Calculated properties

A chemically disordered alloy of VInO₃ in C2/c was studied in HSE06, where its calculated E_gap equals 2.56 eV.
Within HSE06, a chemically disordered alloy of Ni₀.₈₇₅Zn₀.₁₂₅TiO₃ in R3̄ is found to have a calculated E_gap of 4.27 eV.
Within HSE06, a chemically disordered alloy of AgIn₀.₅Sc₀.₅O₂ in R3̄m is found to have a calculated E_gap of 2.60 eV.
pyrochlore V₂Lu₂O₇ in Fd3̄m was studied in r²SCAN+U, where its calculated E_gap equals 0.55 eV.